Compound  Case  Functional  Remark  Result
clean W(110)  reaction HfCpCl3 → Hf(C5H5)Cl2* + Cl* (HfCpCl3 = trichloro(cyclopentadienyl)hafnium) at a full inhibitor layer of butanethiol (bound by BuSH → C4H9S* + ½ H2; 6.1 per nm²), less one molecule per cell,, 1.48 nm² cell  r²SCAN+rVV10  not checked against measurements; the inhibitors move aside, over an unknown barrier; the reference layer relaxed to a lower form  reaction energy from the separated reactants to the adsorbed products 1.04 eV
amorphous WO3 with 4.1 OH per nm² (a model of tungsten's native oxide), carrying the product of O-H* + Ru(dmbd)(CO)3 → O-Ru(CO)3(dmbd·H)*  reaction Ru(CO)3(dmbd·H)* + H2 → RuH(CO)3* + dmbd·H2, 1.46 nm² cell  rev-vdW-DF2//r²SCAN+rVV10  not checked against measurements; one patch of a glass that a learned potential made  energy of the separated products relative to the separated reactants -0.05 eV
TiN(111) + 1 ML O (next-layer N sites) + 1/3 ML H (on O)  reaction C5H13O3Si* + H2O → C5H14O3Si + OH* at a full inhibitor layer of trimethoxy(propyl)silane (bound by Si(nPr)(OMe)3 + H* → SiC5H13O2* + CH4O; 1.8 per nm²), 1.62 nm² cell  r²SCAN+rVV10  this method missed its lab check on layers' densities and losses  reaction energy from the separated reactants to the adsorbed products -0.44 eV; energy of the separated products relative to the separated reactants 1.17 eV; energy required to desorb the gaseous product 1.61 eV
amorphous Si3N4 with 4.3 NH2 and 4.3 NH per nm²  reaction N-H* + Al(iBu)3 → N-Al(iBu)2* + isobutane (Al(iBu)3 = triisobutylaluminium), 2.33 nm² cell  r²SCAN+rVV10  not checked against measurements; its edge-sharing tetrahedra may be unusually reactive; one patch of a glass that a learned potential made; the slab has a lower form  reaction energy from the separated reactants to the adsorbed products -2.90 eV; energy of the separated products relative to the separated reactants -2.49 eV; overall energy change from isolated reactants to isolated products (with annealing of the surface) -2.60 eV; energy required to desorb the gaseous product 0.41 eV
bare NiAl(110)  reaction Hf(NEtMe)4 → C12H31HfN4* + H* (by C-H scission; Hf(NEtMe)4 = tetrakis(ethylmethylamido)hafnium), 0.92 nm² cell  rev-vdW-DF2//r²SCAN+rVV10  not checked against measurements  reaction energy from the separated reactants to the adsorbed products -1.43 eV
2×1 reconstruction of the Si0.5Ge0.5 (100) surface terminated with one chlorine per dimerized atom  reaction GeCl4 → GeCl3* + Cl* (opening one of the surface's Si-Ge bonds), 1.22 nm² cell  r²SCAN+rVV10  not checked against measurements; one random arrangement of the alloy  reaction energy from the separated reactants to the adsorbed products 0.75 eV
clean Ru(0001)  reaction Ru(EtCp)2 → C14H17Ru* + H* (by C-H scission; Ru(EtCp)2 = bis(ethylcyclopentadienyl)ruthenium) at a full inhibitor layer of (tert-butyl)(dimethylamino)dimethylsilane (bound by SiMe2(tBu)(NMe2) → SiC8H20N* + ½ H2; 1.9 per nm²), less one molecule per cell,, 1.57 nm² cell  optB88-vdW//r²SCAN+rVV10  not checked against measurements; the inhibitors move aside, over an unknown barrier  reaction energy from the separated reactants to the adsorbed products -1.90 eV
Cu2O(100) with 5.6 bridging OH per nm² (a model of copper's native oxide), carrying the product of O-H* + Ru(acac)2(CO)2 → O-Ru(acac)(CO)2* + Hacac  reaction Ru(acac)(CO)2* + H2 → RuH(CO)2* + Hacac, 1.43 nm² cell  optB88-vdW//r²SCAN+rVV10  not checked against measurements; the precursor's own reaction is doubtful; the reference surface relaxed to a lower form; the surface rearranged as it relaxed  reaction energy from the separated reactants to the adsorbed products -0.70 eV; energy of the separated products relative to the separated reactants 0.91 eV; overall energy change from isolated reactants to isolated products (with annealing of the surface) 0.79 eV; energy required to desorb the gaseous product 1.61 eV